Computed values

Compound; Symmetry; Method; Remark; Incompressibility [GPa]
monoclinic SnPb2CaTe2S2; P2/m; DFT-r2SCAN; -; 48
monoclinic InAuSTe; Cm; DFT-PBEsol; -; 55
cubic IrNaK2H6; Fm-3m; DFT-PBEsol; -; 32
monoclinic Ni7Pt2Co2; C2/m; DFT-PBEsol; -; 240
monoclinic Cd5S2SeTe2; Cm; Stillinger-Weber (force field); -; 50
orthorhombic Ta3HfSi2; Fmm2; PET-OMAD-S (machine-learned potential); -; 176
tetragonal PdSrSi3; I4mm; PET-OMAD-S (machine-learned potential); -; 90
tetragonal GaSrBa2O; P4/mmm; DFT-r2SCAN; -; 37
orthorhombic CaSrNH; Imma; DFT-PBEsol; -; 53
Pt3Pd2; I4/mmm; PET-OMat-S (machine-learned potential); -; 211
orthorhombic La2OSe2; Cmcm; SevenNet-l3i5+D3(BJ) (machine-learned potential); -; 73
NaAgInGaTe4; I-4; DFT-PBEsol; -; 36
tetragonal Au3BaGe; P4/nmm; PET-MAD-S 1.6 (machine-learned potential); -; 67
orthorhombic HgMnCu4Ge2Te8; Amm2; SevenNet-0 (machine-learned potential); -; 50
rhombohedral PtPd2CoSe6; R-3; DFT-HSE06; -; 69
triclinic KSeO4; P-1; DFT-r2SCAN; -; 19
trigonal Al2CuNiCo; P3m1; EAM (force field); -; 104
rhombohedral In2Ni2Mg3; R-3m; PET-OMat-S (machine-learned potential); -; 66
Sc2Ir6B; Fm-3m; DFT-PBEsol; -; 274
orthorhombic AlInPAs; P222_1; DFT-HSE06; -; 73
orthorhombic MoTa5; Cmmm; DFT-PBEsol; -; 218
TiVS3; P21/m; MACE-MPA-0 (machine-learned potential); -; 72
cubic SnCuSb; F-43m; DFT-PBEsol; -; 75
tetragonal CuMoTi2; P4/mmm; EAM (force field); doubtful: it relaxed to a cell whose proportions differ from the given one's by over 8%; 134
orthorhombic MnMoNb6; Cmmm; SevenNet-0 (machine-learned potential); -; 196
orthorhombic AlPt3Fe2; Cmmm; EAM (force field); -; 209
CoNi3Cu2Al6; P4mm; DFT-PBEsol; -; 160
orthorhombic UPO4Cl; Cmcm; DFT-PBEsol; -; 116
trigonal RhLiS2; P-3m1; AM05; -; 73
Sr4As2ClBr; P2/m; DFT-HSE06; -; 29
tetragonal ZnPt5Rh4; P4/mmm; DFT-PBEsol; -; 270
Ca2Mg3Zn; P63/mmc; DFT-PBEsol; -; 35